At the DFT (PBEsol) level, ZnCu₂SiO₄ (space group I-4) shows a lowest optical phonon at the zone centre (negative if imaginary) of -104.5 cm⁻¹.